Calculated properties

Within r2SCAN+SOC, In<sub>6</sub>O<sub>12</sub>Te (R-3) is found to have a r2SCAN gap with the coupling of 1.92 eV.